formula	space group	case	theory	remark	result
a-Al2O3 functionalized with OH at 7.2 groups/nm²	-	N atom (in NH; bonded to H, and to O of the surface; accepting an H bond from O) of reacted atomic N (turned into NH (with H from the slab, on O)), coverage 0.90 per nm²	PBEsol ΔSCF on r2SCAN+rVV10 geometries	not checked against measurements; one small patch, and a learned potential made the glass; the surface is metastable, as it has a lower form; other products may be lower; less sure, as electrons probably drifted into a level that the hole pulls down; about the mean of a spin-split line	core-level N 1s binding-energy shift (relative to N bonded to 3 H in gaseous NH3) -0.37 eV
reactant complex of the gas-phase abstraction Mo(PhMe)2 + H → Mo(cyclo[C(CH2)CHCHCHCHCH])(PhMe) + H2	-	doublet	ωB97X-D3(BJ)	-	entropy at 298 K and 1 bar relative to the separated reactants -58.7 J/(mol K); total Hirshfeld charge on the first reactant's atoms -0.01 e; net spin population on the first reactant's atoms 0.03
monoclinic GaAl7N8	Cm	P_{Ga}, an ordered alloy	DD-RSH-CAM	-	transition level above valence band (0/-2) 5.27 eV; transition level below conduction band (0/-2) 0.72 eV
Cl-covered Ge(001)-2×1	-	reaction Sn (second layer) + Ge (top layer) → Sn (top layer) + Ge (second layer) (direct exchange between the top two layers; the two bonded atoms swap places directly, with no adatom or vacancy to help), 2.56 nm² cell	transition-state theory on rev-vdW-DF2//r2SCAN+rVV10	not checked against measurements; a structure isn't fully relaxed	log10 of the rate constant of crossing the barrier in s⁻¹ (300 °C) 1.3; log10 of the rate constant of crossing the barrier in s⁻¹ (400 °C) 3.2; log10 of the rate constant of crossing the barrier in s⁻¹ (500 °C) 4.6